First-principles data

At the HSE06 level, Li2TlAsI6 (R-3) (-1% uniaxial strain along [0001]) shows an atomic volume of 38 Å^3/atom. According to MS-B86bl, CdPdAu6 (I4/mmm) (at 6 GPa) has an atomic volume of 16 Å^3/atom.